DFT results

At the BEEF-vdW level, a neutral Pt-on-Pd antisite in Pt4PdAu (P4/mmm) (24-atom cell, from the pure elements) shows a ΔE_f of -0.02 eV.